the reaction Ta(NH2)I3* → Ta(NH)I3* + H* on N-terminated ε-TaN(10-11) was studied in harmonic transition-state theory on rev-vdW-DF2 (remark: this method missed its lab check on barriers; the barrier may be far too high, as the path may not begin at the reactant's lowest pose; no saddle was found on the path; a reactant or product has no intact minimum; further bonds break past the saddle), where its log10 of the forward rate constant in s⁻¹ (200 °C) equals 7.0, its log10 of the forward rate constant in s⁻¹ (300 °C) equals 8.2 and its log10 of the forward rate constant in s⁻¹ (400 °C) equals 9.0. The reaction O-[C4H12NSi]* + MoO2Cl2 → O-MoOCl2(O[C4H12NSi])* at a full inhibitor layer of bis(dimethylamino)dimethylsilane (bound by SiMe2(NMe2)2 + H* → SiC4H12N* + C2H7N; 2.1 per nm²), less one molecule per cell, on amorphous SiO2 with 4.1 OH per nm² (1.45 nm² cell, gas at 10 Pa) was studied in transition-state theory on r2SCAN+rVV10 (remark: not checked against measurements; from a constrained structure, not a true saddle; one patch of a glass that a learned potential made; the product can fall back, so it assumes a further step that takes 1 s; the reference layer relaxed to a lower form; the slab has a lower form; with estimated vibrations), where its log10 of the net rate per site in s⁻¹, ignoring competing reactions (250 °C) equals -10.0, its log10 of the net rate per site in s⁻¹, ignoring competing reactions (400 °C) equals -10.9 and its log10 of the net rate per site in s⁻¹, ignoring competing reactions (550 °C) equals -11.5.